DFT results

[hybrid DFT (HSE06)] orthorhombic GaVO4 (gallium orthovanadate) (No. 63), (110) slab, 4.6-Å-thick slab: avg. NN distance rNN = 1.760 angstrom, height difference between the highest and lowest nuclei in the film = 2.296 angstrom, minimum interatomic distance = 1.666 angstrom
[hybrid DFT (HSE06)] orthorhombic Ba1 C1 I1 N1 O1(001) slab (No. 62), 11.8-Å-thick slab: avg. NN distance rNN = 1.954 angstrom, height difference between the highest and lowest nuclei in the film = 9.951 angstrom, minimum interatomic distance = 1.182 angstrom
[DFT (PBEsol)] Fe2Pt2Pd5 (C2/m), (010) surface, 3.8 Å film: avg. NN distance rNN = 2.539 angstrom, height difference between the highest and lowest nuclei in the film = 2.118 angstrom, minimum interatomic distance = 2.507 angstrom
[DFT (r2SCAN)] orthorhombic intermetallic Ta6W5Al(001) slab (No. 71), 13.6-Å-thick slab: avg. NN distance rNN = 2.741 angstrom, height difference between the highest and lowest nuclei in the film = 11.40 angstrom, minimum interatomic distance = 2.672 angstrom
[DFT (r2SCAN)] monoclinic zirconium sulfide Zr2S3(010) slab (No. 12), 10.7-Å-thick slab: avg. NN distance rNN = 2.513 angstrom, height difference between the highest and lowest nuclei in the film = 9.191 angstrom, minimum interatomic distance = 2.450 angstrom
[DFT (r2SCAN)] hexagonal As1 Bi1 K6(11-20) slab (No. 187), 8.9-Å-thick slab: avg. NN distance rNN = 3.383 angstrom, height difference between the highest and lowest nuclei in the film = 6.500 angstrom, minimum interatomic distance = 3.261 angstrom
[DFT (PBEsol)] CaTiF6 (calcium fluorotitanate), (001)-oriented slab, thickness of about 8 Å, with substitution of the outermost F by Cl: avg. NN distance rNN = 1.971 angstrom, vertical distance between the top and bottom atoms = 8.956 angstrom, nearest-neighbour separation between a substitutional atom and the host film = 2.223 angstrom
[DFT (PBEsol)] Mg2Ga (R32), (10-10) surface, 9.2 Å film: avg. NN distance rNN = 2.860 angstrom, height difference between the highest and lowest nuclei in the film = 7.814 angstrom, minimum interatomic distance = 2.726 angstrom
[DFT (r2SCAN)] tetragonal intermetallic Ni4Cu4Zn(001) slab (No. 139), 7.1-Å-thick slab: avg. NN distance rNN = 2.438 angstrom, height difference between the highest and lowest nuclei in the film = 5.609 angstrom, minimum interatomic distance = 2.401 angstrom
[DFT (r2SCAN)] orthorhombic niobium molybdenum silicide NbMoSi(001) slab (No. 62), 12.0-Å-thick slab: avg. NN distance rNN = 2.530 angstrom, height difference between the highest and lowest nuclei in the film = 10.42 angstrom, minimum interatomic distance = 2.462 angstrom
[hybrid DFT (HSE06)] tetragonal cesium silver copper bromide Cs2AgCuBr6(100) slab (No. 139), 14.8-Å-thick slab: avg. NN distance rNN = 2.675 angstrom, height difference between the highest and lowest nuclei in the film = 14.71 angstrom, minimum interatomic distance = 2.322 angstrom
[DFT (r2SCAN)] orthorhombic intermetallic YCoSn(100) slab (No. 62), 14.4-Å-thick slab: avg. NN distance rNN = 2.618 angstrom, height difference between the highest and lowest nuclei in the film = 14.23 angstrom, minimum interatomic distance = 2.473 angstrom
[DFT (PBEsol)] tetragonal hafnium manganese phosphide HfMn4P2(100) slab (No. 136), 10.1-Å-thick slab (remark: doubtful): avg. NN distance rNN = 2.324 angstrom, height difference between the highest and lowest nuclei in the film = 9.636 angstrom, minimum interatomic distance = 2.219 angstrom
[DFT (r2SCAN)] B3PAsSb (Cm), (010) surface, 6.8 Å film: avg. NN distance rNN = 1.994 angstrom, height difference between the highest and lowest nuclei in the film = 5.710 angstrom, minimum interatomic distance = 1.902 angstrom
[hybrid DFT (HSE06)] trigonal thallium zirconium fluoride Tl2ZrF6(10-10) slab (No. 164), 15.8-Å-thick slab: avg. NN distance rNN = 2.186 angstrom, height difference between the highest and lowest nuclei in the film = 14.26 angstrom, minimum interatomic distance = 1.976 angstrom
[DFT (r2SCAN)] YAu2 (I4/mmm), (001) surface, 4.5 Å film: avg. NN distance rNN = 3.029 angstrom, height difference between the highest and lowest nuclei in the film = 3.023 angstrom, minimum interatomic distance = 3.023 angstrom
[hybrid DFT (HSE06)] NaMnCl3 (R-3), (10-11) surface, 21.6 Å film: avg. NN distance rNN = 2.541 angstrom, height difference between the highest and lowest nuclei in the film = 21.42 angstrom, minimum interatomic distance = 2.352 angstrom
[DFT (PBEsol)] intermetallic Ti3In3Al2, (10-10)-oriented slab, thickness t ≈ 13 Å (ordered-cell indices), Rh substitution at the outermost Al sites: avg. NN distance rNN = 2.664 angstrom, vertical distance between the top and bottom atoms = 11.04 angstrom, nearest-neighbour separation between a substitutional atom and the host film = 2.439 angstrom
[DFT (r2SCAN)] orthorhombic tungsten silicide W2Si(010) slab (No. 70), 4.2-Å-thick slab: avg. NN distance rNN = 2.497 angstrom, height difference between the highest and lowest nuclei in the film = 2.803 angstrom, minimum interatomic distance = 2.441 angstrom
[r2SCAN+rVV10] orthorhombic Mo2 S3 Te1 (No. 26), 2D sheet, 2 monolayers: avg. NN distance rNN = 2.452 angstrom, vertical distance between the top and bottom atoms = 10.11 angstrom, avg. interlayer spacing = 6.622 angstrom
[hybrid DFT (HSE06)] orthorhombic Cd2 S2 Se3 Zn3(100) slab (No. 44), 6.0-Å-thick slab: avg. NN distance rNN = 2.426 angstrom, height difference between the highest and lowest nuclei in the film = 4.632 angstrom, minimum interatomic distance = 2.313 angstrom
[DFT (PBEsol)] Ti5Zn4Al (P4/mmm), (110) surface, 5.9 Å film: avg. NN distance rNN = 2.709 angstrom, height difference between the highest and lowest nuclei in the film = 4.077 angstrom, minimum interatomic distance = 2.688 angstrom
[HSE06+D3] monoclinic Sb3 Sc1 Se4 Te2 (No. 6), 2D sheet, 1L: avg. NN distance rNN = 2.763 angstrom, vertical distance between the top and bottom atoms = 6.873 angstrom, lattice constant a = 4.028 angstrom, lattice constant b = 7.086 angstrom
[DFT (r2SCAN)] Zr6Ru5Pd (Immm), (001) surface, 13.8 Å film: avg. NN distance rNN = 2.750 angstrom, height difference between the highest and lowest nuclei in the film = 11.74 angstrom, minimum interatomic distance = 2.629 angstrom